At the RPA@r2SCAN level, ordered Zn<sub>0.5</sub>Cd<sub>0.5</sub>O in No. 123 shows a ΔH<sub>mix</sub> relative to ZnO (Fm-3m) and CdO (Fm-3m) of 116.4 meV/atom.
According to r²SCAN, ordered Zn<sub>0.25</sub>Cd<sub>0.75</sub>O in No. 221 (remark: doubtful: the cell and its end members may not have kept one structure) has a ΔH<sub>mix</sub> relative to ZnO (Fm-3m) and CdO (Fm-3m) of 77.50 meV/atom.
At the LDA level, Zn3CdO4 in Pm-3m (remark: doubtful: the cell and its end members may not have kept one structure) shows a ΔH<sub>mix</sub> relative to ZnO (Fm-3m) and CdO (Fm-3m) of 102.3 meV/atom.